First-principles data

Task: estimate the r²SCAN result for C/PdSi(010), MnP-type substrate, one adsorbed C atom per cell (137 Å² surface cell).
Answer: mean Pd-C bond length between added atoms and substrate 2.32 Å and mean Si-C bond length between added atoms and substrate 1.81 Å